[optB88-vdW//r2SCAN+rVV10] amorphous SiO2 with 4.1 OH per nm², reaction Ru(dmbd)(CO)3 → Ru(dmbd)(CO)2* + CO (Ru(dmbd)(CO)3 = tricarbonyl(2,3-dimethylbutadiene)ruthenium) at a full inhibitor layer of (dimethylamino)trimethylsilane (bound by SiMe3(NMe2) + H* → SiC3H9* + C2H7N; 2.8 per nm²), less one molecule per cell,, 1.45 nm² cell (remark: not checked against measurements; from a constrained structure, not a true saddle; one patch of a glass that a learned potential made; the constraint may raise the top; the slab has a lower form; the true top may be higher): E_TS relative to the separated reactants = 1.94 eV, activation energy E_a referenced to the adsorbed state = 2.80 eV
[r2SCAN+rVV10] one Pd atom on free-standing pristine monolayer 1H-WSe2, at 6% biaxial tension (remark: not checked against measurements; assumes that the spin changes freely): cross-layer diffusion barrier starting at the landing site = 1.46 eV
[DFT (r2SCAN)] S_Ni substitution at the Σ3 (112)[1-10] STGB in CsCl-type NiAl, segregant areal density 1.24 nm^-2 (remark: not checked against measurements): minimum E_seg with respect to an equivalent bulk NiAl site (negative if bound) = -0.79 eV
[ωB97M-V//ωB97X-D3(BJ)] the gas-phase dissociation PCl2(NHMe) → PCl2 + NHMe (remark: not checked against measurements): ΔE_diss(0 K) = 3.36 eV
[ωB97M-V/C-PCM//B3LYP-D4 with no outer waters and a literature proton hydration energy] proton dissociation step [Ta(OH)3(H2O)3]^2+ <=> [Ta(OH)4(H2O)2]^+ + H^+ in water (remark: the same calculation in ωB97M-V/SMD missed its lab check): pK_a at 25 °C = -15.5
[RPBE at r2SCAN's lattice] HfZrO4 [Pc], Ga on Hf's site next to interstitial H, polar orthorhombic phase, Hf and Zr in alternate (001) planes, charge 0, C1 symmetry, local vibrational mode: the 2nd highest of 2, a bend or wag of H across its bond to O: harmonic wavenumber = 1096 cm-1
[r2SCAN-D4//ωB97X-D3(BJ)] gas-phase dissociative electron attachment e⁻ + Nb(NtBu)F → NbF⁻ + NtBu (remark: not checked against measurements; a ground state's spin is unsure): E_th (thermochemical, 0 K) = 4.55 eV
[LAK on r2SCAN geometries] a-InGaZnO4 at a low density of 4.75 g/cm³, O atom (bonded to 2 In and 1 Zn; to 2 In, 1 Ga and 1 Zn without the defect; 2.52 Å from the defect) at an O vacancy (charge +2; the missing O was bonded to 2 In and 2 Zn; nearest metals Zn at 1.9 Å, Zn at 2.3 Å, In at 2.3 Å, In at 3.0 Å and Zn at 3.3 Å) (remark: such values missed their lab check; a learned potential made the glass; the structure isn't a minimum in HSE06; includes a lasting rearrangement of the glass): C_Q (e²qQ/h) of ¹⁷O = 5.99 MHz
[HSE06 on r2SCAN+rVV10 geometries] nonpolar orthorhombic Pbcn polymorph of HfO2 at an C cation fraction of 3.12%, no applied stress, one SQS realization with cell contents Hf31CO64 (remark: not checked against measurements): calculated electronic band gap (counting any defect levels) = 6.0 eV
[DFT (LDA)] ZrO2 (tetragonal, P42/nmc) with [Si] = 12.5% of cation sites and the dopants filling consecutive cation planes normal to the FE-phase a axis one by one, no applied stress or strain, modeled with a Zr28Si4O64 cell (remark: not checked against measurements; the tetragonal cell is distorted, and is tetragonal only on average): one third of the trace of the optical dielectric tensor = 5.27
[rev-vdW-DF2] a bilayer of α-In2Se3 (fourfold side up) on α-In2Se3 (fourfold side down) sliding from AbBcA BcAaB to AbBcA CaBbC stacking, sites lettered from the bottom, anions in capitals (remark: not checked against measurements): lattice constant a (taken from the isolated layer and kept fixed) = 4.057 Å
[r2SCAN+rVV10] a-HfO2 with a surface OH coverage of 6.7 per nm², reaction O-[C3H9Si]* + HfCpCl3 → O-Hf(C5H5)Cl2* + [C3H9Si]Cl (HfCpCl3 = trichloro(cyclopentadienyl)hafnium) at a full inhibitor layer of (dimethylamino)trimethylsilane (bound by SiMe3(NMe2) + H* → SiC3H9* + C2H7N; 2.5 per nm²), in-plane cell area 1.19 nm² (remark: not checked against measurements; from a constrained structure, not a true saddle; one patch of a glass that a learned potential made; the products lie above the transition state): E_TS relative to the separated reactants = -0.04 eV